crystal, symmetry, system, theory, remark, result
clean m-HfO2(-111), -, "N atom (bonded to H and 2 C, and to Hf of the surface) of intact adsorbed HNMe2, at a coverage of 0.76/nm²", PBEsol ΔSCF on r²SCAN+rVV10 geometries, "its lab check passed, but had no case like this", "N 1s core-level binding energy (CLBE, from the surface's pre-adsorption vacuum level, aligned to one measured peak) 405.32 eV"
amorphous Ga-Zn oxide (Ga:Zn = 1:2), -, "Zn atom (bonded to 4 O; 3.26 Å from the defect) at interstitial H (charge -1; as H on metal; nearest metals Zn at 1.7 Å, Zn at 1.8 Å, Zn at 1.9 Å, Zn at 2.6 Å and Zn at 3.3 Å)", HSE06 on r²SCAN geometries, such values missed their lab check; a learned potential made the glass; usually not the lowest form at this charge, ⁶⁷Zn NQCC (C_Q) 20.9 MHz
Nb3Al (triniobium aluminide), #223, Cl at a vacancy of Nb near Nb on Al's site, DFT (r2SCAN), the lattice has imaginary phonons in one or more functionals; may depend on the cell's size, "Δr(Cl, nearest ideal Nb site) 0.83 angstrom"
substitutional Zn on an Al site near the amorphous Al2O3/amorphous InGaZn4O7 interface, -, "1.9 Å from interface 2 in a-Al2O3, coordinated by 5 O", hybrid DFT (HSE06), one site in one model; the glass itself may hold the carrier; involves a charge at which the stack's own anions bond to each other; not converged with the cell's size; this method missed its lab check, +1/-1 trap level above the valence band edge of amorphous InGaZn4O7 0.97 eV; trap level (+1/-1) below E_C of a-InGaZn4O7 1.51 eV; +1/-1 trap level above the valence band edge of amorphous Al2O3 0.96 eV; trap level (+1/-1) below E_C of a-Al2O3 4.48 eV
amorphous phase of In-Ga-Zn-O with 1:1:2 cation stoichiometry, -, "O atom (neighbours Zn at 1.97 Å (which has 4 O), Zn at 1.97 Å (4 O), Ga at 2.00 Å (5 O), Zn at 2.08 Å (4 O); 2.56 Å from the defect) at an O vacancy (charge +2; the missing O was bonded to 4 Zn; nearest metals Zn at 1.9 Å, Zn at 2.2 Å, Zn at 2.4 Å, Zn at 2.7 Å and Zn at 2.9 Å)", LAK ΔSCF on r²SCAN geometries, "not checked against measurements; a learned potential made the glass; without the cell's charged background, about 0.2 eV higher per unit of positive charge", O 1s core-level binding energy shift relative to the O average in the defect-free film 0.29 eV
CF4(ads) on clean Ni(111), -, "molecular adsorption, coverage 1.20 nm⁻²", r²SCAN+rVV10, -, "surface deformation energy 0.00 eV; adsorbate strain energy (distortion/interaction analysis) 0.00 eV; adsorbate-slab interaction energy, excluding deformation energies -0.23 eV; nonlocal dispersion component of E_ads -0.18 eV; adsorption-induced change in zero-point energy 0.01 eV; ω_max of the adsorbate (harmonic) 1245 1/cm"
4H-SiC, P63mc, "As on Si's site next to Cl on C's site, on the hexagonal site of Si and the quasi-cubic site of C, net spin 1 μB at charge +3 and 0 μB at charge +2", HISS, the pair isn't bound at some charges, generalised configuration coordinate offset ΔQ between the +3 and +2 charge states 2.03 amu^½ Å; maximum atomic displacement between charge states +3 and +2 0.22 angstrom
sapphire (alumina), -, "Al-site Zn paired with Al-site Ge, charge -1, spin 1/2, about C3 symmetry, nucleus: Al with 6 O at 1.83 to 1.99 Å, 2.82 Å from the atom with the most spin, mean of 3 alike", hybrid DFT (HSE06), this charge is never the stable one, ²⁷Al nuclear quadrupole coupling constant (NQCC) 3.13 MHz; electric field gradient asymmetry parameter 0.37; Voronoi spin population of the atom -0.001 electrons; p-orbital spin population in the atom's PAW sphere -0.001 electrons